Computed values

Crystal	System	Functional	Remark	C_Q (e²qQ/h) of ¹⁷O [MHz]	η (EFG)
a-InGaZnO4	O atom (bonded to 2 Ga and 1 Zn; 2.79 Å from the defect) at an O vacancy holding one H (charge +1; as H on metal; the missing O was bonded to 3 In and 1 Ga; nearest metals In at 2.1 Å, In at 2.2 Å, Ga at 2.3 Å, In at 2.3 Å and Ga at 3.3 Å)	r²SCAN	such values missed their lab check; a learned potential made the glass	5.49	0.60